Computed values

Compound; Space group; Functional; Remark; ω_max(Γ) [cm^-1]
ScTlSnBr₆; P312; SevenNet-l3i5 (machine-learned potential); without LO-TO splitting; 196